First-principles data

Q: What does MACE-MPA-0 (machine-learned potential) give for CaPbS2 [R-3m]?
A: The bulk modulus is 54 GPa.